Calculated properties

compound  space group  system  theory  remark  effective mass of electrons [m_0]  lab value
C4H10Cl2N10Zn  C2/c  at 4 GPa  HISS  doubtful  8.53  -
Tl2PuCl6  P-3m1  -  HISS  doubtful  4.40  -
BiSbTe3  -  nanosheet, +4% uniaxial strain along the shortest lattice vector  PBEsol  -  0.09  -
OsS2I12  C2/m  -  r2SCAN+rVV10  doubtful: the gap is so narrow that the bands may be inverted  0.98  -
W2MoSe6  P-6m2  at 0.5 GPa  mTASK  -  0.71  -
ordered Ba0.5Sr0.5Se0.75Te0.25  I4/mmm  under 4 GPa pressure  r²SCAN  -  0.37  -
C18H16S2  P21/c  at 3 GPa  HSE06+D3(BJ)  doubtful: the cell isn't fully relaxed  2.26  -
indium pyrosilicate (In2Si2O7)  Fd-3m  biaxially strained by +2% in the (001) plane, cell otherwise fixed  r²SCAN  -  0.28  -
ordered SnZrS3.5Se0.5  P3m1  -  r2SCAN+D3(BJ)  -  0.68  -
SnHgLi2SSe3  Cm  -  optB88-vdW  -  0.15  -
InAl5Sb6  Pm  +1% biaxial strain in the (001) plane  LDA  doubtful: the result may have an error that comes from the set-up or the analysis  0.15  -
C6H8O4  P1  under 4 GPa pressure  LDA  doubtful  2.45  -
C7H8O2Te  P-1  under 2 GPa pressure  LDA  -  1.67  -
MnTiHfSr3O9  P3m1  at the lattice parameters of Ba3HfTiMnO9  r²SCAN  doubtful  0.82  -
tin(II) selenide (SnSe)  I4/m  biaxially strained by +1.6% in the (001) plane, cell otherwise fixed  r²SCAN  -  0.52  -
Zn5HgS5Se  P3m1  -  r²SCAN  -  0.18  -
zinc telluride (ZnTe)  P6_422  -  PBEsol  -  0.06  ZnTe (cubic, F-43m): electron mass 0.122 m_e
table salt (NaCl)  R3m  biaxially strained by +3% in the (11-20) plane, cell otherwise fixed  PBEsol  -  0.49  -
ScAgMgSe3  Cm  at the lattice parameters of MgAgGaSe3  PBEsol  -  1.59  -
RuAsSe  P2_1  -  PBEsol  -  0.66  -
ordered HfGe0.5Si0.5O4  P-4m2  -  WC  -  0.58  -
C18H10Cl2O2S2  P-1  -  r2SCAN+rVV10  doubtful  5.36  -
ordered Cs0.5Na0.5ZnP  P4mm  -  PBEsol+SOC  -  0.11  -
C4H10N2S4  P2_1/c  -  r2SCAN+D3(BJ)  -  1.33  -